Computed values

Formula	Symmetry	Case	Method	Remark	Result	measured
orthorhombic AuGa₂SnSr (100) surface	#44	film thickness 4.4 Å	r2SCAN meta-GGA	doubtful	electronic density of states near the Fermi level (within about 0.2 eV) 0.443 states/eV per atom	-
monoclinic Ga₂SeTe	#12	-	PBEsol+D3(BJ)	-	hole effective mass (harmonic mean over directions) 0.227 mₑ	-
tetragonal BiBrO	-	V_O⁰ center, 24-site supercell	rev-vdW-DF2	-	calculated largest energy gap near the Fermi level 1.425 eV; calculated energy of the lowest unoccupied state relative to the highest occupied state 1.425 eV	undoped BiBrO (matlockite (PbFCl type), P4/nmm): band gap = 2.8 eV (approximate)
tetragonal CaGa₄ (100) surface	#139	film thickness 13.0 Å	DFT-LDA	-	vacuum work function 4.08 eV	-
monoclinic AsBi₂PSc₄	#10	-	r²SCAN+SOC	-	electronic density of states near the Fermi level (within about 0.4 eV) 0.293 states/eV per atom	-
monoclinic CaLiMgN₃Si	#12	O_N center (4-fold site), sublattice concentration 1/12	r2SCAN meta-GGA	-	M_tot per cell 1 Bohr magnetons; maximum local spin moment 0.070 Bohr magnetons	-
triclinic In₃S₄	#2	Se_S center (5-fold site), sublattice concentration 1/20	GGA-PBEsol	-	ΔE_sub 0.16 eV	-
tetragonal Al₃Zr₅ (101) surface	#140	film thickness 4.8 Å	r2SCAN meta-GGA	-	mean nearest-neighbor separation 2.801 Å; slab thickness between the outermost nuclei 3.460 Å; separation of the closest pair of atoms 2.729 Å	-
MnPd12Au3	P4/mmm	neutral Pd vacancy (site 2 of 5), 32-atom cell	r²SCAN+rVV10	doubtful	M_tot per cell 12.57 Bohr magnetons	-
cubic Ba₂O₆TiZr	#225	-	SevenNet-0+D3(BJ) (machine-learned potential)	-	E_form -3.29 eV atom⁻¹	-
SnGe9Si2	Cm	Ga substituting for Ge (site 4 of 9), 1 in 27	DFT-LDA	-	ΔE_sub 0.17 eV	-
monoclinic GaInSe₃	#9	Ga_In⁰ center, 30-atom supercell, referenced to the pure elements	r²SCAN+D4	-	formation energy E_f 0.00 eV	-